DFT results

At the DFT-HSE06 level, F substituting for O in Sr5Bi2O2 (space group P4/mmm) (1 in 8) (remark: doubtful) shows a calculated largest gap near EF of 1.204 eV. According to PET-OMAD-S (machine-learned potential), neutral In_Sc in ScRhIn5 (space group P4/mmm) (28-atom cell, from the pure elements) has a defect formation enthalpy ΔHf of 2.4 eV. At the optPBE-vdW level, Sc2C (space group P-3m1) shows a density of states within about 0.4 eV of the Fermi energy of 0.845 states/eV per atom. According to BEEF-vdW, the (10-10) surface of Zr3NiCu2Al3 (space group P-62m) (22.5 Å film) has a WF of 3.6 eV. According to DFT-HSE06, the (311) surface of VIr3 (space group Pm-3m) (5.7 Å film) (remark: doubtful: it includes the strain energy of another functional's geometry) has a surface energy of 3.7 J m⁻². According to vdW-DF-cx, neutral Vac_Mg (site 1 of 4) in Mg7NiO8 (space group P4/mmm) (32-atom cell, from the pure elements) (remark: doubtful: it includes the strain energy of another functional's geometry) has a defect formation enthalpy ΔHf of 6.7 eV. According to vdW-DF3-opt1, the (010) surface of TaPd6Cu5 (space group Cmmm) (17.6 Å film) (remark: doubtful: it includes the strain energy of another functional's geometry) has a surface energy of 1.8 J m⁻². According to rVV10, Mn2GeI6 (space group P-31m) (remark: not the ground state) has a magnetic moment of 1.1 μ_B/atom. At the DFT (LDA) level, neutral H_i in In5As2Sb3 (space group Cm) (30-atom cell, from the pure elements) (remark: doubtful: it includes the strain energy of another functional's geometry) shows a defect formation enthalpy ΔHf of 0.8 eV. At the DFT-HSE06 level, Nb3Ti5C8 (space group R3m) shows a density of states within about 0.4 eV of the Fermi energy of 0.204 states/eV per atom. According to DFT-r2SCAN, Hf2Ti7MnNb2N12 (space group Imma) (far pair) (remark: doubtful) has a density of states within about 0.4 eV of the Fermi energy of 0.383 states/eV per atom, a net spin magnetic moment per cell of 8.408 μ_B and a max. atomic spin moment ms of 3.937 μ_B. According to HSE06+D3(BJ), As_Te in Hf3S3Se2Te (space group P3m1) (1 in 4) has a density of states within about 0.4 eV of the Fermi energy of 0.073 states/eV per atom. According to r2SCAN+D3(BJ), the (001) surface of MgCd4O5 (space group I4/m) (9.2 Å film) has an electron affinity of 4.2 eV. According to DFT-HSE06, Se substituting for S (site 1 of 3) in Cu2CdSiS4 (space group Pmn21) (1 in 16) has a calculated largest gap near EF of 2.287 eV and a calculated occupied-unoccupied gap of 2.287 eV. In the lab, undoped Cu2CdSiS4 (wurtz-stannite, Pmn21) shows a band gap of 2.45 eV (300 K, indirect). According to DFT-PBEsol, a (001) slab of MgV5Ru6 (about 13 Å thick ({110} on the underlying cubic axes)) has a WF of 4.9 eV. According to DFT-PBEsol, In4N2PAs (space group Cm) has an average volume per atom of 21 Å3/atom.